DFT results

## Ir₄YB₄ (space group No. 86)
DFT (r2SCAN) results
density ρ: 13.07 g/cm3
energy above the convex hull of competing phases: -16 meV atom⁻¹
E_coh: 7.00 eV atom⁻¹
total density of states (TDOS) at EF: 0.24 per eV per atom

## NaCr2F6 (space group Cccm)
r²SCAN+U results
density ρ: 3.07 g/cm3

## SnRuW (space group No. 216)
DFT (r2SCAN) results
density ρ: 11.92 g/cm3
energy above the convex hull of competing phases: 196 meV atom⁻¹
E_coh: 5.74 eV atom⁻¹

## BaTl₃Cl₅ (space group No. 139)
r²SCAN+rVV10 results
density ρ: 5.84 g/cm3
E_coh: 3.55 eV atom⁻¹

## Pu₃Na₅O₁₂ (space group No. 146)
DFT (r2SCAN) results
density ρ: 6.23 g/cm3
energy above the convex hull of competing phases: 15 meV atom⁻¹
E_coh: 4.88 eV atom⁻¹

## Ni₂La₅Te₂ (space group No. 63)
DFT-PBE results
density ρ: 6.84 g/cm3
energy above the convex hull of competing phases: 47 meV atom⁻¹
E_coh: 4.76 eV atom⁻¹
total density of states (TDOS) at EF: 1.14 per eV per atom

## vacancy-ordered double perovskite TiK₂Cl₆
r²SCAN+rVV10 results
density ρ: 2.49 g/cm3
energy above the convex hull of competing phases: -80 meV atom⁻¹
E_coh: 3.76 eV atom⁻¹
lab value: density = 2.4 g/cm³ (298 K)

## V₂MgO₆ (space group No. 12)
DFT (r2SCAN) results
density ρ: 1.60 g/cm3
energy above the convex hull of competing phases: 47 meV atom⁻¹
E_coh: 5.74 eV atom⁻¹

## AgPt₄NiCa₄ (space group No. 47), ISPIN = 1
DFT (r2SCAN) results
density ρ: 8.84 g/cm3
E_coh: 4.64 eV atom⁻¹
total density of states (TDOS) at EF: 0.36 per eV per atom

## CoCu₃O₄ (space group No. 51)
r²SCAN+U results
density ρ: 6.37 g/cm3
energy above the convex hull of competing phases: 54 meV atom⁻¹

## NaTlSi2O4(OH)4 (space group P1)
r²SCAN+rVV10 results
density ρ: 4.65 g/cm3
energy above the convex hull of competing phases: 68 meV atom⁻¹
E_coh: 4.65 eV atom⁻¹

## Re₂MoRbAs₃ (space group No. 6)
r²SCAN+rVV10 results
density ρ: 7.74 g/cm3
energy above the convex hull of competing phases: 20 meV atom⁻¹
E_coh: 4.86 eV atom⁻¹

## VPO₄·H₂O (space group No. 15)
r²SCAN+rVV10 results
density ρ: 3.17 g/cm3
energy above the convex hull of competing phases: -27 meV atom⁻¹
E_coh: 5.16 eV atom⁻¹

## PdBa₈P (space group No. 12), ISPIN = 1
DFT (r2SCAN) results
density ρ: 3.70 g/cm3
E_coh: 2.73 eV atom⁻¹
total density of states (TDOS) at EF: 1.078 per eV per atom

## orthorhombic K₃SbS₄
r²SCAN+rVV10 results
density ρ: 2.69 g/cm3
energy above the convex hull of competing phases: -42 meV atom⁻¹
E_coh: 3.31 eV atom⁻¹

## Na₄KCl₅ (space group No. 139)
r²SCAN+rVV10 results
density ρ: 2.16 g/cm3
energy above the convex hull of competing phases: 32 meV atom⁻¹
E_coh: 3.34 eV atom⁻¹